- C₆H₇NO₃ (P2₁/m), at 1.5 GPa: rVV10 (remark: without LO-TO splitting) highest optical phonon frequency at Γ 3178 cm⁻¹